Computed values

monoclinic Ge$_{3}$Si$_{3}$N$_{8}$ in Pm, No. 6, C atom occupying a N lattice site (C$_{N}$) (site 4 of 8), 1 in every 16 substituted by DFT-LDA -> theoretical largest energy gap near the Fermi level 2.715 eV, theoretical HOMO-LUMO energy gap ΔE$_{HL}$ 0.378 eV
AgCuBr2 in R3m by PET-MAD-S 1.6 (machine-learned potential) -> bulk elastic modulus 39 GPa